First-principles data

Q: What does HSE give for triclinic CsPuBr5 in P-1?
A: The calculated minimum direct energy gap is 1.97 eV.

Q: What does HSE give for tetragonal Fr2PdI2Cl4 in I4/mmm?
A: The calculated minimum direct energy gap is 1.77 eV, the calculated Eg^SOC is 1.36 eV and the calculated lowest direct bandgap including spin-orbit interaction is 1.61 eV.

Task: estimate the HSE result for monoclinic Cu3Sb(PO4)4 in Pm.
Answer: calculated minimum direct energy gap 1.39 eV and calculated Eg^SOC 1.36 eV

Task: estimate the r²SCAN+U result for orthorhombic Fe2GeO5 in Cmcm.
Answer: calculated minimum direct energy gap 2.76 eV